Formula  Symmetry  System  Theory  Calculated band gap [eV]  experimental value
ordered GaSe0.5S0.5  No. 31  -  HSE06@PBE  2.34  -
CdSe  Fm-3m  +2.4% uniaxial strain along [111]  PW91  0.00  unstrained CdSe (wurtzite, P63mc): band gap = 1.73 eV